Calculated properties

According to r2SCAN and PBEsol+U, Cr3GaSe8Zn2 in R-3m has a highest longitudinal-optic (LO) polar mode frequency of 296 1/cm. According to r²SCAN, CaAl4S7 in Pmn21 has a highest longitudinal-optic (LO) polar mode frequency of 544 1/cm. According to r²SCAN, Ba2Bi2O7 in Imma has a highest longitudinal-optic (LO) polar mode frequency of 625 1/cm. According to r2SCAN and HSE06, double perovskite IrMgNd2O6 has a highest longitudinal-optic (LO) polar mode frequency of 709 1/cm. According to r2SCAN+U and HSE06, Ba2CoUO6 in Fm-3m (remark: has imaginary modes) has a highest longitudinal-optic (LO) polar mode frequency of 675 1/cm. At the r²SCAN level, HfO7Si2Sr in C2 shows a highest longitudinal-optic (LO) polar mode frequency of 1088 1/cm. At the r2SCAN and r2SCAN+rVV10 level, Sr4BiAsO in I4mm shows a highest longitudinal-optic (LO) polar mode frequency of 356 1/cm. At the r2SCAN and r2SCAN+rVV10 level, ordered SnSe0.5S1.5 in P-1 shows a highest longitudinal-optic (LO) polar mode frequency of 343 1/cm. At the r²SCAN level, RbAgO in I4/mmm shows a highest longitudinal-optic (LO) polar mode frequency of 542 1/cm. At the r²SCAN level, lanthanum(III) tungstate in C2/c shows a highest longitudinal-optic (LO) polar mode frequency of 975 1/cm. According to r2SCAN and r2SCAN+rVV10, Rb4PbBr6 in R-3c has a highest longitudinal-optic (LO) polar mode frequency of 142 1/cm. At the r²SCAN level, P3RhSi3 in P21 shows a highest longitudinal-optic (LO) polar mode frequency of 523 1/cm.